Computed values

Compound & Space group & Case & Functional & Remark & Result \\
\hline
Mo$_3$Al & Pm$\bar{3}$n & Ni diffusion by exchange with a vacancy, on the Mo sublattice, in a pair with one Mo vacancy & optB86b-vdW on r2SCAN geometries & not checked against measurements; an upper bound; activation energies built on it missed their lab check & diffusion barrier along [010] 2.82 eV; upper bound on the 3D migration barrier 2.98 eV; maximum saddle-point energy of the dopant-moving jumps, with the lowest dopant–vacancy pair as zero 1.82 eV \\
Ti3SiC2 & P63/mmc & Sb migration by the interstitial mechanism & PBEsol on r2SCAN geometries & not checked against measurements; a lower path may be missing & barrier to migration parallel to the (001) plane 1.63 eV; transition-state solution energy of Sb, highest saddle, vs. elemental bulk Sb 2.95 eV \\
Ni$_3$Si & Pm$\bar{3}$m & diffusion of interstitial Mo & optB86b-vdW on r2SCAN geometries & not checked against measurements & E$_m$ (3D) 1.42 eV; transition-state solution energy of Mo, highest saddle, vs. elemental bulk Mo 5.91 eV \\
WSi$_2$ & I4/mmm & Ir diffusion by exchange with a vacancy, from substitutional Ir on the Si sublattice plus an Si vacancy, the most stable pair having Ir on an W site & optB86b-vdW on r2SCAN geometries & not checked against measurements; an upper bound; sensitive to the numerical settings; activation energies built on it missed their lab check & barrier to migration parallel to the (001) plane 1.00 eV; upper bound on the 3D migration barrier 3.14 eV; maximum saddle-point energy of the dopant-moving jumps, with the lowest dopant–vacancy pair as zero 0.56 eV \\
Pd$_2$Si & P$\bar{6}$2m & diffusion of interstitial Ir & optB86b-vdW on r2SCAN geometries & not checked against measurements; the whole cell distorts, so it may depend on the cell's size & barrier to migration parallel to the (001) plane 2.24 eV; E$_m$ (3D) 2.93 eV; transition-state solution energy of Ir, highest saddle, vs. elemental bulk Ir 2.95 eV; direct interstitial hopping barrier (no intermediate substitutional configuration) 2.78 eV \\
NbB2 & P6/mmm & Sn migration by the vacancy mechanism, on Nb's site, paired with a vacancy of Nb & r2SCAN & not checked against measurements; the ideal crystal is unstable in this method; activation energies built on it missed their lab check & barrier to migration parallel to the (001) plane 4.85 eV; upper bound on the 3D migration barrier 8.10 eV; maximum saddle-point energy of the dopant-moving jumps, with the lowest dopant–vacancy pair as zero 0.83 eV \\
diffusion of the Si self-interstitial along the coincidence interface of B20 CoSi(001) with Ti(0001) & - & 6:15 coincidence cell, rotation angle 0°, Ti strained by 3.4% and -0.5% & r2SCAN & this method missed its lab check; an idealized interface; metastable, as the host can rebuild around the defect; the host has moments that may be an artifact; not relaxed in its magnetic state; r2SCAN probably overstates its magnetism; the interface was relaxed in a higher electronic state & migration energy barrier in the [010] direction 3.20 eV \\
Nb$_4$N$_3$ & I4/mmm & diffusion of interstitial Sn & PBEsol on r2SCAN geometries & not checked against measurements & barrier to migration parallel to the (001) plane 3.04 eV; upper bound on the 3D migration barrier 4.01 eV; transition-state solution energy of Sn, highest saddle, vs. elemental bulk Sn 10.29 eV \\
TiB$_2$ & P6/mmm & Os diffusion by exchange with a vacancy, on the Ti sublattice, in a pair with one Ti vacancy & optB86b-vdW on r2SCAN geometries & not checked against measurements; activation energies built on it missed their lab check & barrier to migration parallel to the (001) plane 5.83 eV; upper bound on the 3D migration barrier 8.95 eV; maximum saddle-point energy of the dopant-moving jumps, with the lowest dopant–vacancy pair as zero 5.83 eV \\
diffusion of the pair of substitutional Cu and a vacancy on Al sites in bulk L12 Al3Sc & - & - & r2SCAN & not checked against measurements & migration energy (E$_m$) 1.15 eV \\
diffusion of the pair of substitutional Si and a vacancy on Al sites along the Σ3 (112)[1$\bar{1}$0] symmetric tilt grain boundary in CsCl-type RhAl & - & - & PBEsol & not checked against measurements & migration energy barrier in the [1$\bar{1}$0] direction 1.86 eV; migration energy barrier in the [11$\bar{1}$] direction 2.42 eV; migration barrier along the easiest direction, referenced to bulk -0.41 eV; migration barrier in the easiest direction minus the bulk's, plus the segregation energy -0.42 eV \\
RhSi & Pnma & Au diffusion by exchange with a vacancy, at a Si lattice site with a paired Si vacancy, cell axes ordered b < a < c & optB86b-vdW on r2SCAN geometries & not checked against measurements; activation energies built on it missed their lab check & diffusion barrier along [010] 0.82 eV; upper bound on the 3D migration barrier 2.01 eV; maximum saddle-point energy of the dopant-moving jumps, with the lowest dopant–vacancy pair as zero 0.21 eV \\